{"formula": "MoNbC2", "sg": "Pmm2", "case": "biaxial ε_∥ = +1%, (001) plane", "xc": "DFT (LDA)", "average DOS within approximately ±0.2 eV of the Fermi level [states/eV per atom]": 0.619, "average v_F [10⁵ m/s]": 3.754, "energy relative to the unstrained structure [meV atom⁻¹]": 4.861, "average in-plane stress (σ_xx + σ_yy)/2 (tensile > 0) [GPa]": 6.948}